adsorption structure of NH2 on dehydrated a-SiO2 bearing 1.4 free OH nm⁻² and strained, surface-exposed silicon atoms, adsorbed as the whole molecule, 0.69 per square nanometre
functional: r2SCAN+rVV10
remark: this method missed its lab check; one small patch, and a learned potential made the glass; the surface is metastable, as it has a lower form
adsorption energy E_ads (negative = exothermic): -1.50 eV

1,2,4-triazole adsorbed on Si(100)-(2×1), with one H on each dimer atom, adsorbed as the whole molecule, 0.85 per square nanometre
functional: rev-vdW-DF2//r2SCAN+rVV10
remark: not checked against measurements
adsorption energy E_ads (negative = exothermic): -0.26 eV